First-principles data

Calculations on a pair of neutral Ni and Mo atoms in vacuum (lowest electronic state found, relative to the separate atoms) with scalar-relativistic ωB97M-V (remark: not checked against measurements) yield an interatomic potential energy U(r) at r = 1.2 Å of 39.30 eV, an interatomic potential energy U(r) at r = 1.3 Å of 23.49 eV, an interatomic potential energy U(r) at r = 1.4 Å of 13.86 eV, an interatomic potential energy U(r) at r = 1.5 Å of 8.003 eV, an interatomic potential energy U(r) at r = 1.6 Å of 4.453 eV and an interatomic potential energy U(r) at r = 1.8 Å of 1.063 eV. With scalar-relativistic CCSD(T), we obtain for a pair of neutral Ti and Rb atoms in vacuum (lowest electronic state found, relative to the separate atoms) (remark: not checked against measurements) an interatomic potential energy U(r) at r = 0.9 Å of 203.8 eV, an interatomic potential energy U(r) at r = 1 Å of 133.2 eV, an interatomic potential energy U(r) at r = 1.1 Å of 89.26 eV, an interatomic potential energy U(r) at r = 1.2 Å of 60.77 eV, an interatomic potential energy U(r) at r = 1.3 Å of 41.71 eV and an interatomic potential energy U(r) at r = 1.4 Å of 28.77 eV.